crystal	space group	system	theory	result
Ca2IrPdN2	Pmmm	-	mBEEF	mean density of states in a window of roughly ±0.4 eV centred on E_F 0.412 states/eV per atom
CdHg2S3	Cmc21	(100) surface, 6.2-Å-thick slab	PET-MAD-S 1.6 (machine-learned potential)	surface energy per unit area 0.24 J m-2
PbMn2Cl6	P-31m	-	DFT (r2SCAN)	maximum local spin moment 4.566 μB
CeCoGeH	-	(100)-oriented film, thickness of about 10 Å, with substitution of the outermost Ce by Y	DFT-PBEsol	mean density of states in a window of roughly ±0.2 eV centred on E_F 0.712 states/eV per atom